First-principles data

TlSe-type InGaTe2 [I4/mcm], +2% biaxial strain in the (110) plane | HISS | computed bandgap energy 0.43 eV
trigonal TiSnS2Se2 [P-3m1, No. 164], at a pressure of 6 GPa | rVV10 | DOS near EF (about ±0.2 eV) 0.192 states/eV per atom
tetragonal B2NP [P-4m2, No. 115] | r²SCAN | CBM effective mass 0.32 m0
rhombohedral Sc6InAlN8 [R3m, No. 160] | HSE | computed bandgap energy 1.35 eV